Formula & Space group & Case & Method & Remark & Result \\
\hline
Fe3Ge & Pm-3m & (111) surface, 8.3 Å film & DFT (PBEsol) & - & E_surf 1.85 J m⁻² \\
La3TiAl2O9 & Cmmm & - & r2SCAN meta-GGA & - & DOS near EF (about ±0.4 eV) 0.188 states/eV per atom; DOS spin polarization near EF 58.14 %; highest spin moment of any atom 0.585 Bohr magnetons \\
Ta2Zn3Al3 & Pmmm & Ag substituting for Zn (next to 4 Al, 4 Ta and 4 Zn), 1 in 12 & HSE06 hybrid DFT & - & DOS near EF (about ±0.4 eV) 0.231 states/eV per atom \\
V6Hg2N & P4/mmm & - & r2SCAN meta-GGA & - & unit-cell parameter a 4.092 angstrom; c lattice constant 7.300 angstrom; theoretical density 9.793 g/cm³; mean nearest-neighbour distance 2.323 angstrom; average bond length from Hg to its 12 closest atoms 2.795 angstrom \\
MgCoB & P4/nmm & neutral Co vacancy, 24-atom cell & HSE12s & - & DOS near EF (about ±0.4 eV) 0.214 states/eV per atom \\
SrHSBr & P63mc & (11-20) surface, 4.7 Å film & rev-vdW-DF2 & doubtful: it includes the strain energy of another functional's geometry & E_surf 0.34 J m⁻² \\
Mg2ZrTiO6 & P21/c & - & r2SCAN meta-GGA & - & volume per atom 10.6 Å³ per atom \\
PbCd5Se6 & R3 & neutral vacant Se site (site 3 of 4), 24-atom supercell, referenced to the pure elements & DFT-LDA & doubtful: it includes the strain energy of another functional's geometry & ΔEf 2.57 eV \\